Computed values

compound  symmetry  case  theory  result
intermetallic Hf2Pb  I4/mmm  non-spin-polarized  r²SCAN+rVV10  formation energy per atom -0.1 eV per atom
copper tin tungsten sulfide Cu6SnWS8  P-4m2  -  DFT (r2SCAN)  bulk modulus B 82 GPa